Computed values

Calculations on PbBr3 (space group C2/m) (+2.25% shear strain between [100] and [010]) with GW (G0W0 from HSE06) yield a calculated electronic band gap of 3.7 eV.
Calculations on Sr2Pt3Cu (space group R-3m) with HSE06 yield a DOS within ~0.4 eV of E_F of 0.370 states/eV per atom.
With PBEsol, we obtain for Na2BeGeSe3S (space group P1) ((001) plane strained biaxially by +1.5%, remaining dimensions unchanged) a low-frequency dielectric constant of 11.
Calculations on MgGa3 (space group Pm-3m) with r²SCAN yield a length of lattice vector a of 4.148 Å, a mass per unit volume of 5.432 g/cm^3 and an avg. NN distance r_NN of 2.933 Å.
Calculations on Mg2Y2LuIn (space group P-3m1) ((0001) in-plane biaxial strain of -0.75%) with HSE06 (remark: without LO-TO splitting) yield a highest phonon wavenumber at q = 0 (without LO–TO splitting) of 239 1/cm.
Calculations on In3Sc2Au2Zn (space group P-4m2) with r²SCAN yield a ΔE_f of -0.5 eV/atom.
Calculations on ordered Cd0.75Zn0.25Se0.75Te0.25 (space group Cm) (at p = 1.5 GPa) with r²SCAN0 yield a volume of 28 Å³/atom.
Calculations on TaTiB4 (space group Pmmm) (1 + 1 superlattice) with PBEsol+DMFT yield a largest paramagnetic-state d-shell local moment at long times of 0.057 Bohr magnetons, a largest instantaneous d-shell magnetic moment of 1.558 Bohr magnetons and a mass enhancement factor of 1.054.
With r²SCAN, we obtain for ordered Si2.5Ge1.5C (space group R3m) (at p = 6 GPa) (remark: without LO-TO splitting) a highest phonon wavenumber at q = 0 (without LO–TO splitting) of 765 1/cm.
With r²SCAN, we obtain for MnIn2S2Se2 (space group P1) a lowest zone-centre optic mode frequency (negative when imaginary) of 70.66 1/cm.
Calculations on TiIrAuCu (space group Pmmm) with PBEsol yield a volume of 14 Å³/atom.
With PBEsol, we obtain for orthorhombic tridymite (silica) (space group C222_1) ((001) in-plane biaxial strain of +0.5%) a lowest zone-centre optic mode frequency (negative when imaginary) of 42.55 1/cm.
Calculations on ZrTaSi2Te2 (space group Imma) with rVV10 yield a ΔE_f of -0.5 eV/atom.
Calculations on AlGaSeS (space group Pm) with PET-OMat-S+D3(BJ) (machine-learned potential) yield a bulk modulus K of 32 GPa.
With PBEsol, we obtain for Cs2KLa3Te6 (space group C2/m) a volume of 41 Å³/atom.
With PBEsol, we obtain for MgScCu2Ga2 (space group P-3m1) a calculated electronic band gap of 0.0 eV.
Calculations on BaAl2Cd2 (space group I4/mmm) with HSE06 yield a ΔE_f of -0.2 eV/atom.
With r²SCAN, we obtain for Fr2AsOCl5 (space group I4mm) an orientationally averaged electronic relative permittivity ε_r,∞ of 2.883 and a directionally averaged long-wavelength refractive index of 1.698.
Calculations on IrRhCdPb (space group F-43m) (in the unit cell of IrRhCdGa) with LDA+SOC (remark: without LO-TO splitting) yield a highest phonon wavenumber at q = 0 (without LO–TO splitting) of 228 1/cm.
Calculations on ScAgAlSn (space group Pmmm) with r²SCAN (remark: without LO-TO splitting) yield a highest phonon wavenumber at q = 0 (without LO–TO splitting) of 266 1/cm.
Calculations on CsCl-type TiCu (in the unit cell of TiRu) with TPSS yield a total magnetic moment per atom of 0.5 μ_B/atom.
Calculations on Sc2ZrPdPt2 (space group C2/c) (+2% biaxial strain in the (001) plane, other dimensions held) with r²SCAN+SOC yield a DOS within ~0.4 eV of E_F of 0.483 states/eV per atom.
Calculations on Nb2TaIr (space group P4_2/mmc) with PBEsol yield a ΔE_f of -0.4 eV/atom.
Calculations on ferroelectric lithium niobate (space group R3c) ((11-20) in-plane biaxial strain of +1%) with r²SCAN yield a calculated direct gap E_g,dir of 4.000 eV. As measured, unstrained LiNbO3 (R3c) has a smallest direct gap of 3.9 eV (single crystal, 298 K, direct transition).
With PBEsol, we obtain for ZnGa2SeSTe2 (space group P1) ((100) in-plane biaxial strain of -1%) an energy difference ΔE with respect to the unstrained lattice of 1.199 meV atom⁻¹ and an average in-plane stress (σ_xx + σ_yy)/2 (tensile > 0) of -0.754 GPa.
With HSE06, we obtain for TiCoPtCu (space group F-43m) a DOS within ~0.2 eV of E_F of 0.170 states/eV per atom and a mean Fermi velocity ⟨v_F⟩ of 4.497 10⁵ m/s.
Calculations on CdGePSb (space group I2_12_12_1) with r²SCAN yield a ΔE_f of 0.0 eV/atom.
With LDA, we obtain for Sc3AsS2Se4 (space group Cm) (uniaxial strain ∥ [010]: +2.25%, transverse dimensions constant) a calculated electronic band gap of 0.8 eV.
Calculations on HfNbTi2C4 (space group P2/m) with HSE06 yield a DOS within ~0.2 eV of E_F of 0.167 states/eV per atom.
With MEAM (force field), we obtain for L12 TiPd3 (space group Pm-3m) (under uniaxial strain of -3% in the [111] direction) (remark: without LO-TO splitting) a highest phonon wavenumber at q = 0 (without LO–TO splitting) of 281 1/cm.
Calculations on Be2Al2Si2P5N (space group P1) with GW (G0W0 from r²SCAN) yield a calculated electronic band gap of 1.9 eV.
Calculations on K2HfRuO6 (space group Fm-3m) with SevenNet-0 (machine-learned potential) yield a bulk modulus K of 179 GPa.